DFT results

Compound, Symmetry, System, Method, Remark, Result
Co2SbPO6, Cmcm, -, r2SCAN, not the ground state, mass per unit volume 5.007 g/cm3; mean nearest-neighbour (NN) spacing 1.785 Å; unit-cell edge length a 7.863 Å; lattice constant b 11.88 Å; unit cell dimension c 5.206 Å; average Co-site bond length (5 nearest neighbors) 2.044 Å
HfMn3Ga8, P3m1, -, WC, -, average DOS within approximately ±0.4 eV of the Fermi level 0.472 states/eV per atom; spin polarization near EF -10.59 %; maximum spin magnetic moment on a single atom 3.666 μ_B
RuPt4Zn, P4/mmm, -, PBEsol+DMFT, -, calculated band gap 0.00 eV
C18H12N6NiS4, P-1, at 2 GPa, r2SCAN+rVV10, doubtful: the cell isn't fully relaxed, calculated band gap 1.15 eV